## Cs₂MgPbS₄ (space group I4̄2m)
LDA+SOC results
lowest optical phonon at the zone centre (negative if imaginary): 55.17 cm⁻¹

## rhombohedral LaGaO3 (space group R-3c)
HSE06 results
formation energy: -2.80 eV per atom

## AuSbSe₂ (space group R3̄m), keeping the AuIrSe₂ lattice
TPSS results
density of states within about 0.2 eV of the Fermi level: 0.089 states/eV per atom

## IKO₆Pt (space group P312)
PBEsol results
static dielectric constant: 7.3

## ScCu2InO4 (space group P-3m1)
HSE06 results
calculated band gap: 2.11 eV

## Bi₂InTl (space group I4̄2d)
HSE06 results
formation energy: 0.05 eV per atom

## GaInO₆Sc₂ (space group P3̄m1), uniaxial strain ε = -3% along [0001]
MACE-MPA-0 (machine-learned potential) results
remark: without LO-TO splitting
highest zone-center phonon frequency: 609 cm⁻¹

## CaFe₂Si₂ (space group I4/mmm), uniaxial ε_[100] = +2%, ε⊥ = 0
PBEsol results
net magnetic moment: 0.25 μB per atom

## AgCl (space group P63/mmc)
vdW-DF3-opt1 results
lowest optical phonon at the zone centre (negative if imaginary): -56.46 cm⁻¹

## C₂VW₂ (space group Immm)
r2SCAN results
formation energy: -0.20 eV per atom

## ordered AlP₀.₂₅As₀.₇₅ (space group Pmm2)
SOGGA11-X results
calculated band gap: 3.74 eV

## CsCaSbBr6 (space group P312)
HSE06 results
calculated smallest direct gap: 3.887 eV

## CoTi₃ (space group Immm)
r2SCAN results
volume: 14.8 Å³ per atom

## AlMg₂NbO₆ (space group R3)
r2SCAN results
elastic constant C13: 109.7 GPa
elastic constant C33: 328.5 GPa
elastic constant C44: 101.4 GPa
Poisson's ratio (Hill average): 0.268
longitudinal speed of sound in a polycrystal: 8.779 km/s
transverse speed of sound in a polycrystal: 4.946 km/s

## B₂OPbS₅Zr (space group P1)
PBEsol results
shear modulus (Hill average): 18.62 GPa
Young's modulus (Hill average): 48.75 GPa
highest zone-centre vibration of the computed cell: 1213 cm⁻¹
energy of mixing from PbB2ZrO6 and PbB2ZrS6 in the R-3 structure: -0.428 meV/atom
Poisson's ratio (Hill average): 0.309
longitudinal speed of sound in a polycrystal: 4.022 km/s

## Mo₂SnTi (space group Ama2)
r2SCAN results
remark: doubtful
electron-phonon coupling constant λ: 0.330
electrons' mean free path at 300 K: 4.174 nm